Computed values

Task: estimate the PBE+D3(BJ) result for a 2D sheet of HfSSe (#156) (3L).
Answer: cleavage energy Ecl 0.44 J m⁻²

Task: estimate the HSE06@PBE result for a neutral vacancy on the O sublattice (VO) in Ge2N2O (#36) (calculated in a cell of 30 atoms).
Answer: calculated maximum gap around the Fermi energy 3.882 eV and calculated HOMO-LUMO energy gap ΔEHL 3.882 eV

Q: What does MACE-MPA-0 (machine-learned potential) give for Ti2PtNiSi2 (Pmc21)?
A: The atomic volume is 14.2 Å3/atom.

Task: estimate the GGA-PBE result for the (11-20) GeSi3C3Sn surface (#160) (6.7 Å slab).
Answer: ionization energy 4.43 eV

Task: estimate the rigid-ion Morse (force field) result for Mg4Ti2SiGeO12 (#146) (remark: doubtful: the cell and its end members may not have kept one structure).
Answer: alloy formation enthalpy from the R3 parent compounds Mg2TiGeO6 and Mg2TiSiO6 1.577 meV/atom

Task: estimate the HSE result for a sheet of ZrSnS4.
Answer: ionization energy 7.13 eV

Task: estimate the MACE-MPA-0 (machine-learned potential) result for NaSr2O6Cl (#225).
Answer: formation energy from the elements -1.21 eV per atom

Q: What does r²SCAN give for the (110) surface of Fe3MnPtNi (P4mm) (5.4 Å film)?
A: The electronic density of states near the Fermi level (within about 0.2 eV) is 0.712 states/eV per atom, the spin polarization P close to the Fermi level is -60.63 % and the largest single-site spin moment (m_max) is 3.935 μ_B.

Task: estimate the DFT-LDA result for B20 PtAl (P213) (remark: doubtful).
Answer: electronic density of states near the Fermi level (within about 0.2 eV) 0.182 states/eV per atom

Q: What does GGA-PBEsol give for neutral Sb on the La site (SbLa) in Ba2LaSbO6 (#148) (calculated in a cell of 40 atoms)?
A: The mean outward relaxation of the nearest neighbours around the defect is -0.075 Å and the largest displacement of a host atom is 0.134 Å.

Task: estimate the GGA-PBEsol result for GaBAsSb (#160).
Answer: atomic volume 20.3 Å3/atom

Task: estimate the PET-OMAD-S (machine-learned potential) result for a 2D sheet of Sn4TeS5Se2.
Answer: enthalpy of mixing from the two-dimensional end members Sn2S3Se and Sn2Te3Se of the same structure type 8.757 meV/atom

Q: What does PET-OMat-S (machine-learned potential) give for the mercury zinc telluride Hg2ZnTe3 (#44) (remark: without LO-TO splitting)?
A: The highest optical phonon frequency at Γ is 159 cm^-1.

Q: What does r²SCAN give for 2H-TaS2 (#194)?
A: The electronic density of states near the Fermi level (within about 0.2 eV) is 0.714 states/eV per atom.

Q: What does SCAN give for a (110) film of HgTe (about 12 Å thick)?
A: The ionization energy is 4.88 eV.

Task: estimate the PBE+D3(BJ) result for a 2D sheet of TaTiS2Se2 (#12) (2L).
Answer: ⟨dNN⟩ 2.480 Å, distance between the outermost atomic planes 9.206 Å and average interlayer distance d 5.913 Å

Q: What does r2SCAN+rVV10 give for bcc Fe?
A: The electronic density of states near the Fermi level (within about 0.4 eV) is 0.713 states/eV per atom, the spin polarization P close to the Fermi level is -40.83 % and the largest single-site spin moment (m_max) is 2.587 μ_B.
As measured, it has an ordered moment of 2.2 μB (for Fe, polarized neutron diffraction).

Q: What does Stillinger-Weber (force field) give for Cd2TeS (#115)?
A: The atomic volume is 29.1 Å3/atom.

Q: What does PBEsol+D3(BJ) give for the barium sulfide Ba2S3 (#109)?
A: The formation energy from the elements is -2.02 eV per atom.

Task: estimate the GGA-PBEsol result for a P atom occupying a S lattice site (PS) (next to 1 Cd and 3 Mg) in magnesium cadmium sulfide MgCdS2 (#156) (1-in-18 replacement).
Answer: substitutional energy 3.32 eV

Task: estimate the GGA-PBEsol result for an Al atom occupying a Si lattice site (AlSi) in tetragonal Pt2Si (1-in-8 replacement).
Answer: length of lattice vector a 3.957 Å, c-axis lattice parameter 5.881 Å, average distance from the impurity site to the 8 nearest atoms 2.501 Å and change in average atomic volume 0.267 %

Task: estimate the PBE+D3(BJ) result for TiBr3Cl (#3).
Answer: formation energy from the elements -1.46 eV per atom

Task: estimate the PW91 result for the tantalum tungsten oxide TaWO4 (#65).
Answer: electronic density of states near the Fermi level (within about 0.2 eV) 0.515 states/eV per atom

Task: estimate the rev-vdW-DF2 result for AgP2VSe6 (C2) (remark: doubtful: the cells may differ in a second way, such as a distortion that only some of them made, so their differences needn't come from the stated change).
Answer: formation energy from the elements -0.23 eV per atom